Relaxed structures from a DFT study of a free-standing (100) film of 6 cation layers cut from non-polar orthorhombic (Pbcn) ZrO2; indexed on a 5.0 × 5.6 × 5.2 Å cell, with 1 × (O replaced by 2 F) on each face per 29 Å² cell

They can include metastable forms, forms that only their symmetry keeps from distorting, and reference structures, such as a clean host or a free molecule. Many lattices were held, and may come from another functional. Learned potentials proposed many of the starting structures, and made any amorphous part.

A film (4 F, 22 O and 12 Zr atoms), relaxed in r2SCAN+rVV10:
38
Lattice="5.183 0 0 0 5.615 0 0 0 28.9" pbc="T T F"
F 2.883 2.26 6.988
O 0.126 0.149 7.216
F 2.781 5.014 7.259
Zr 3.89 1.088 8.159
Zr 1.148 4.566 8.425
O 5.044 2.646 9.159
O 2.333 0.374 9.465
O 2.358 3.228 9.524
O 4.973 5.467 9.735
Zr 1.209 1.702 10.615
Zr 3.814 3.981 10.696
O 3.008 2.162 11.69
O 0.381 3.415 11.715
O 0.444 0.671 12.234
O 2.983 5.012 12.195
Zr 3.838 1.176 13.248
Zr 1.233 4.494 13.252
O 4.962 2.483 14.393
O 2.383 3.162 14.368
O 2.383 0.355 14.52
O 4.962 5.29 14.496
Zr 1.234 1.687 15.637
Zr 3.838 3.983 15.641
O 2.984 2.205 16.694
O 0.446 3.48 16.654
O 0.383 0.608 17.175
O 3.009 4.97 17.199
Zr 3.816 1.173 18.194
Zr 1.211 4.509 18.274
O 4.976 2.66 19.152
O 2.362 0.417 19.369
O 2.337 3.18 19.422
O 5.048 5.454 19.729
Zr 1.15 1.759 20.463
Zr 3.892 3.897 20.73
F 2.782 2.208 21.631
O 0.129 2.957 21.671
F 2.903 5.071 21.912

A film (4 F, 22 O and 12 Zr atoms), relaxed in r2SCAN+rVV10:
38
Lattice="5.183 0 0 0 5.615 0 0 0 28.9" pbc="T T F"
F 2.952 2.217 7.005
O 0.183 0.104 7.242
F 2.838 4.969 7.287
Zr 3.948 1.045 8.183
Zr 1.203 4.522 8.452
O 5.103 2.605 9.182
O 2.392 0.331 9.49
O 2.417 3.182 9.545
O 5.031 5.426 9.764
Zr 1.27 1.661 10.637
Zr 3.867 3.939 10.724
O 3.058 2.127 11.723
O 0.433 3.372 11.739
O 3.03 4.976 12.213
O 0.508 0.64 12.264
Zr 3.902 1.125 13.272
Zr 1.281 4.451 13.271
O 4.974 2.436 14.437
O 2.409 3.145 14.416
O 4.999 5.225 14.49
O 2.455 0.307 14.573
Zr 1.287 1.665 15.636
Zr 3.846 3.996 15.709
O 0.42 3.396 16.706
O 2.956 2.227 16.767
O 0.435 0.472 17.082
O 3.012 4.891 17.325
Zr 4.029 1.219 18.135
Zr 1.178 4.4 18.361
O 5.162 2.612 19.108
O 2.43 0.699 19.389
O 5.025 5.492 19.545
O 2.195 3.586 20.128
Zr 1.138 1.77 20.643
Zr 3.436 5.082 20.953
F 4.625 1.181 21.657
F 4.696 3.804 21.808
O 2.098 0.541 21.895

A film (4 F, 22 O and 12 Zr atoms), relaxed in r2SCAN+rVV10:
38
Lattice="5.183 0 0 0 5.615 0 0 0 28.9" pbc="T T F"
F 0.32 3.393 7.01
O 2.748 5.505 7.227
F 0.222 0.647 7.279
Zr 1.327 4.571 8.174
Zr 3.764 1.087 8.44
O 2.474 3.017 9.185
O 4.941 5.267 9.473
O 4.968 2.421 9.552
O 2.398 0.202 9.745
Zr 3.832 3.945 10.635
Zr 1.248 1.68 10.723
O 2.974 2.258 11.758
O 0.409 3.466 11.75
O 0.401 0.625 12.189
O 3.045 4.988 12.233
Zr 3.847 1.131 13.254
Zr 1.288 4.502 13.263
O 2.314 0.469 14.452
O 4.901 2.379 14.506
O 2.315 3.251 14.518
O 4.925 5.201 14.483
Zr 1.251 1.678 15.734
Zr 3.872 3.936 15.703
O 0.357 3.387 16.809
O 2.92 2.275 16.869
O 2.899 5.096 17.096
O 0.349 0.607 17.188
Zr 3.79 1.066 18.267
Zr 1.309 4.453 18.258
O 4.781 4.977 19.242
O 4.829 2.312 19.543
O 2.279 0.404 19.576
O 2.256 3.227 19.609
Zr 4.009 3.882 20.718
Zr 1.164 1.765 20.826
F 5.118 0.273 21.594
O 0.244 3.208 21.834
F 2.858 2.341 21.89

A film (4 F, 22 O and 12 Zr atoms), relaxed in r2SCAN+rVV10:
38
Lattice="5.183 0 0 0 5.615 0 0 0 28.9" pbc="T T F"
O 2.094 3.348 7.009
F 4.696 0.993 7.103
F 4.622 3.987 7.245
Zr 3.434 2.275 7.951
Zr 1.134 4.577 8.261
O 2.192 0.778 8.777
O 5.024 2.687 9.357
O 2.427 3.507 9.515
O 5.159 5.421 9.796
Zr 1.177 1.594 10.542
Zr 4.027 4.028 10.767
O 3.011 2.084 11.577
O 0.434 3.282 11.819
O 2.955 5.036 12.136
O 0.42 0.591 12.197
Zr 3.844 1.191 13.193
Zr 1.285 4.473 13.265
O 2.456 3.113 14.323
O 5 2.425 14.406
O 2.411 0.335 14.488
O 4.976 5.251 14.466
Zr 1.278 1.645 15.625
Zr 3.899 3.937 15.625
O 0.508 3.451 16.632
O 3.029 2.171 16.682
O 0.432 0.569 17.159
O 3.058 4.937 17.176
Zr 3.864 1.135 18.173
Zr 1.267 4.471 18.259
O 5.031 2.623 19.13
O 2.415 0.376 19.352
O 2.391 3.14 19.403
O 5.101 5.416 19.713
Zr 1.201 1.719 20.443
Zr 3.946 3.857 20.711
F 2.836 2.165 21.608
O 0.182 2.916 21.653
F 2.952 5.028 21.891
